Calculated properties

According to DFT (r2SCAN), BaZnPb2 in I4/mmm has a mass per unit volume of 8.519 g cm⁻³, a mean nearest-neighbour distance of 3.300 angstrom, a cell length a of 5.181 angstrom, a cell length c of 17.93 angstrom and a d_avg (Pb site to first-shell neighbours) of 3.471 angstrom.
According to DFT (PBEsol), Pb₃Zn₃S₂Se₄ in P3m1 has a mass per unit volume of 5.957 g cm⁻³, a mean nearest-neighbour distance of 2.576 angstrom, a cell length a of 4.063 angstrom, a cell length c of 23.36 angstrom and a mean distance between the lead site and the 4 closest atoms of 2.858 angstrom.
According to DFT (r2SCAN), La2P4O8BrCl in I4/mmm has a mass per unit volume of 4.713 g cm⁻³, a mean nearest-neighbour distance of 2.175 angstrom, a cell length a of 5.077 angstrom, a cell length c of 17.63 angstrom and a mean distance between the phosphorus site and the 4 closest atoms of 1.957 angstrom.
According to r²SCAN+D3(BJ), CdSiN2 in P-6m2 has a mass per unit volume of 4.909 g cm⁻³, a mean nearest-neighbour distance of 1.946 angstrom, a cell length a of 3.371 angstrom, a cell length c of 5.793 angstrom and a mean distance between the cadmium site and the 3 closest atoms of 1.946 angstrom.
At the DFT (r2SCAN) level, V₆WNb in P4/mmm shows a mass per unit volume of 8.500 g cm⁻³, a mean nearest-neighbour distance of 2.635 angstrom, a cell length a of 4.314 angstrom, a cell length c of 6.114 angstrom and a mean distance between the niobium site and the 8 closest atoms of 2.662 angstrom.
According to DFT (PBEsol), CdHg₅ in P-62m has a mass per unit volume of 13.42 g cm⁻³, a mean nearest-neighbour distance of 3.140 angstrom, a cell length a of 5.605 angstrom, a cell length c of 5.075 angstrom and a mean distance between the mercury site and the 12 closest atoms of 3.196 angstrom.
At the DFT (r2SCAN) level, LuHfNO₂ in Imma shows a mass per unit volume of 10.48 g cm⁻³, a mean nearest-neighbour distance of 2.113 angstrom, a cell length a of 5.603 angstrom, a b of 8.146 angstrom, a cell length c of 5.546 angstrom and a mean distance between the hafnium site and the 6 closest atoms of 2.100 angstrom.
At the DFT (PBEsol) level, Zn₂HfSe₄ in I-42m shows a mass per unit volume of 5.881 g cm⁻³, a mean nearest-neighbour distance of 2.465 angstrom, a cell length a of 5.611 angstrom, a cell length c of 11.21 angstrom and a mean distance between the hafnium site and the 4 closest atoms of 2.514 angstrom.